Calculated properties

rutile (titanium dioxide), Ni-on-Ti substitution, net spin 1 μB at charge +1 and 0 μB at charge 0; HSE06 (remark: one charge is never the lowest (negative U); the spin is unsure; the same atoms are lower as another defect; depends on the cell's size; such values missed their lab check); effective vibrational energy ħΩ of the charge +1 state along the +1/0 configuration coordinate: 30 meV; Franck–Condon relaxation energy in charge state 0 after a vertical transition from charge state +1: 1.07 eV; Huang–Rhys factor S for relaxation in charge state 0 from the geometry of charge state +1: 29; effective vibrational energy ħΩ of the charge 0 state along the +1/0 configuration coordinate: 31 meV; emission bandwidth at 0 K for electron capture by a center of charge +1: 0.47 eV